DFT results

Within HSE06, the C–Y complex (C_{O}–Y_{Zr}) in m-ZrO2 (charge 0, spin 1/2, on the O site with 3 Zr at a mean 2.09 Å, about C1 symmetry, nucleus: O with 3 Zr at 2.04 to 2.15 Å, 2.74 Å from the atom with the most spin) (remark: the sign means little, as η is near 1) is found to have a quadrupole coupling eQVzz/h of ¹⁷O of 0.57 MHz and a field-gradient asymmetry η of 0.92. Within r2SCAN on HSE06 geometries, the C–Y complex (C_{Al}–Y_{Al}) in alpha-Al2O3 (charge 0, spin 1/2, about C1 symmetry, nucleus: O with 1 C at 1.38 Å and 3 Al at 1.95 to 2.18 Å, 1.38 Å from the atom with the most spin) is found to have a quadrupole coupling eQVzz/h of ¹⁷O of -8.87 MHz and a net spin on the atom (in its Voronoi cell) of 0.062 electrons. Within HSE06, the In–Nb complex (In_{Hf}–Nb_{Hf}) in monoclinic HfO2 (charge +1, spin 1/2, about C1 symmetry, nucleus: O with 3 Hf at 2.04 to 2.19 Å, 2.71 Å from the atom with the most spin) (remark: the sign means little, as η is near 1) is found to have a quadrupole coupling eQVzz/h of ¹⁷O of -1.51 MHz and a field-gradient asymmetry η of 0.96. The Al–Y complex (Al_{Hf}–Y_{Zr}) in ordered Hf0.5Zr0.5O2 (Pc) (polar orthorhombic phase, Hf and Zr in alternate (001) planes, charge -1, spin 1/2, about C1 symmetry, nucleus: O with 2 Hf at 2.02 to 2.22 Å and 1 Zr at 2.18 Å, 2.59 Å from the atom with the most spin) was studied in r2SCAN on HSE06 geometries (remark: this charge is never the stable one), where its quadrupole coupling eQVzz/h of ¹⁷O equals 1.64 MHz and its net spin on the atom (in its Voronoi cell) equals 0.089 electrons.